formula & symmetry & system & theory & remark & result \\
\hline
orthorhombic K$_2$AuAgO$_4$ & Amm2, orthorhombic & - & DFT-PBEsol & - & electron effective mass 1.09 m_0 \\
W2TiVO8 & Imm2 & neutral O interstitial, 36-atom cell, from the pure elements & DFT-r2SCAN & doubtful: the cells may be in different spin or electronic states, so their differences needn't come from the stated change & E$_f$ -0.93 eV \\
BiNiF6 & R-3 & - & DFT-HSE06 & - & average DOS within approximately ±0.4 eV of the Fermi level 0.080 states/eV per atom; highest spin moment of any atom 1.717 Bohr magnetons \\
hexagonal Mg$_3$RhPd$_2$Ga$_3$ & P$\bar{6}$2m, hexagonal & - & DFT (LDA) & - & average DOS within approximately ±0.4 eV of the Fermi level 0.389 states/eV per atom \\
(010) monoclinic Sc$_6$Te$_2$Se surface & C2/m, monoclinic & 3.8 Å film & PET-MAD-S 1.6 (machine-learned potential) & - & E$_{surf}$ 1.15 J/m² \\
Ag4CuAl3 & P2/m & neutral Ag vacancy (next to 4 Ag, 4 Al and 4 Cu), 32-atom cell, from the pure elements & PET-OMAD-S (machine-learned potential) & - & E$_f$ 0.88 eV \\
VP4 & - & (001) film, about 8 Å thick, with As for the outermost P & MGGAC & - & average DOS within approximately ±0.2 eV of the Fermi level 0.425 states/eV per atom \\
trigonal GaAlNP & P3m1, trigonal & - & DFT-PBEsol & - & cell parameter a 3.500 angstrom; c-axis length 5.817 angstrom; crystal density 3.812 g/cm3; average nearest-neighbor distance 2.035 angstrom; min. internuclear distance 1.887 angstrom \\
FeSn & - & (10-11) film, about 8 Å thick & DFT (LDA) & - & WF 4.72 eV \\
Nb2S & C2/m & Se substituting for S (site 1 of 2), 1 in 12 & DFT-r2SCAN & - & average DOS within approximately ±0.4 eV of the Fermi level 0.541 states/eV per atom \\
tetragonal Ca$_3$MgIn$_{12}$ & P4/mmm, tetragonal & neutral Mg-on-Ca antisite defect (MgCa) (site 1 of 2), 32-atom cell & r2SCAN+SOC & - & average DOS within approximately ±0.4 eV of the Fermi level 0.444 states/eV per atom \\
tetragonal MnFe$_3$CoNi & P4mm, tetragonal & - & MACE-MPA-0 (machine-learned potential) & - & formation enthalpy 0.03 eV per atom \\
orthorhombic V$_3$TeSe & Cmcm, orthorhombic & - & vdW-DF3-opt2 & - & average DOS within approximately ±0.4 eV of the Fermi level 0.781 states/eV per atom \\
ZnTiO3 & Cmc21 & (010) surface, 6.8 Å film & DFT-r2SCAN & - & E$_{surf}$ 0.59 J/m² \\
orthorhombic Nb$_8$Ir & Fmmm, orthorhombic & - & DFT-HSE06 & - & calculated VBM–CBM gap 0.00 eV \\
YPt4Ge & - & (001) film, about 14 Å thick (on the ordered crystal's own axes), with Sc for the outermost Y & MVS & - & WF 4.22 eV \\
tetragonal HfCrN & P4/nmm, tetragonal & substitutional Ni impurity at the Cr site (NiCr), 1 in 8 & MACE-MPA-0 (machine-learned potential) & - & ΔE$_{sub}$ 0.47 eV \\
Ga6PSb5 & P3m1 & neutral Sb interstitial, 36-atom cell & vdW-DF2 & - & calculated HOMO-LUMO energy gap ΔE$_{HL}$ 0.000 eV \\
monoclinic MgBe$_2$S$_3$ & Cc, monoclinic & - & DFT-r2SCAN & - & calculated maximum bandgap in the neighbourhood of the Fermi energy 3.617 eV; calculated HOMO-LUMO energy gap ΔE$_{HL}$ 3.617 eV \\
IrCo3Al4 & P4/mmm & neutral Al-on-Co antisite (site 3 of 3), 32-atom cell, from the pure elements & MACE-MPA-0 (machine-learned potential) & - & E$_f$ 1.79 eV \\
(100) orthorhombic ordered In$_{0.8}$Ga$_{0.2}$P$_{0.8}$As$_{0.2}$ surface & Imm2, orthorhombic & 6.2 Å film & DFT-r2SCAN & - & E$_{surf}$ 0.75 J/m² \\
V7Rh & I4/mmm & (100) surface, 10.4 Å film & DFT-HSE06 & - & WF 4.76 eV \\
(110) tetragonal La$_5$Cu$_4$Zn surface & P4/mmm, tetragonal & 7.6 Å film & HSEsol & - & average DOS within approximately ±0.2 eV of the Fermi level 0.810 states/eV per atom \\
(11$\bar{2}$0) trigonal ordered KHgAs$_{0.5}$Sb$_{0.5}$ surface & P3m1, trigonal & 7.0 Å film & DFT-PBEsol & - & conduction band minimum below the vacuum level 3.68 eV \\
orthorhombic MoSTe & Imm2, orthorhombic & sheet, 1 layer & DFT-HSE06 & - & conduction band minimum below the vacuum level 3.88 eV \\
(11$\bar{2}$0) hexagonal HfTe surface & P$\bar{6}$m2, hexagonal & 7.4 Å film & DFT-PBEsol & - & conduction band minimum below the vacuum level 3.68 eV \\
triclinic Ti$_2$Pt$_3$S$_5$Se$_5$ & P1, triclinic & substitutional Bi impurity at the Ti site (BiTi) (next to 3 S and 3 Se), 1 in 4 & rVV10 & - & average DOS within approximately ±0.4 eV of the Fermi level 0.248 states/eV per atom \\
tetragonal IrPtNi$_3$Al$_5$ & P4mm, tetragonal & - & DFT-r2SCAN & - & formation enthalpy -0.81 eV per atom \\
(100) monoclinic CoNiInSb surface & P2$_1$, monoclinic & 9.7 Å film & DFT-HSE06 & - & WF 4.46 eV \\
(111) cubic YbPt$_3$ surface & Pm$\bar{3}$m, cubic & 7.0 Å film & DFT-HSE06 & doubtful: it includes the strain energy of another functional's geometry & E$_{surf}$ 1.27 J/m² \\
(001) cubic NaMoF$_6$ surface & Fm$\bar{3}$m, cubic & 12.6 Å film & SOGGA & - & average DOS within approximately ±0.2 eV of the Fermi level 0.891 states/eV per atom; spin polarization ratio near the Fermi energy 99.95 %; highest spin moment of any atom 0.891 Bohr magnetons \\
monoclinic CuIn$_2$Bi$_2$ & C2/c, monoclinic & neutral In-on-Bi antisite defect (InBi), 30-atom cell & DFT-r2SCAN & doubtful: the result may have an error that comes from the set-up or the analysis & average nearest-neighbor outward relaxation at the defect site 0.010 angstrom \\